First-principles data

compound & space group & case & theory & formation energy at the VBM for charge state +1 [eV] & formation energy at the VBM for charge state -1 [eV] \\
\hline
Er₃CuSnS₇ & #173 & F_{S} defect, 6c site (0.12, 0.26, 0.59), most favorable growth conditions for this defect & r²SCAN with HSE06 band edges & 0.14 & 4.03 \\